DFT results

[EAM (force field)] Fe5Pt4Ni in Pmmm: cell volume per atom = 12.5 Å^3/atom
[DFT (PBEsol)] MoWSe₂Te₂, two-dimensional (2D) nanosheet: ionization potential (IP) = 4.96 eV
[rev-vdW-DF2] Sb2Se5 in C2/m (remark: doubtful): average nearest-neighbor distance ⟨d_NN⟩ = 2.673 Å, length of lattice vector a = 13.81 Å, unit-cell parameter c = 8.308 Å
[PET-OMat-S (machine-learned potential)] InAuSc in P6₃/mmc: G_VRH = 26.57 GPa, VRH Young's modulus = 72.06 GPa, elastic tensor component C11 = 135.8 GPa, elastic tensor component C12 = 81.88 GPa, elastic tensor component C13 = 45.58 GPa, elastic tensor component C33 = 137.0 GPa
[mBEEF] NiAgK₂Br₆ in R3̄, (101̄0) facet, 6.3 Å film: net magnetic moment μ = 0.19 Bohr magnetons per atom
[DFT (r2SCAN)] IrZrAs in P31m, neutral As-on-Ir antisite (AsIr), 27-atom cell, from the pure elements: formation energy = 1.75 eV
[DFT (PBEsol)] Ni₃CoSc₄ in P4/mmm, substitutional Al impurity at the Ni site (AlNi) (site 2 of 2), 1 in 12: length of lattice vector a = 3.117 Å, unit-cell parameter c = 12.59 Å, average distance from the dopant site to its 8 nearest neighbors = 2.788 Å, atomic volume change ΔΩ/Ω_0 = 1.538 %
[DFT (LDA)] Rh₂Ti₂AsP in P4̄m2: G_VRH = 63.76 GPa, VRH Young's modulus = 172.1 GPa, Poisson's ratio from the Hill-averaged bulk and shear moduli = 0.350, polycrystalline P-wave velocity = 6.181 km s⁻¹, v_t (polycrystal) = 2.973 km s⁻¹, Debye temperature from elastic constants = 398.0 K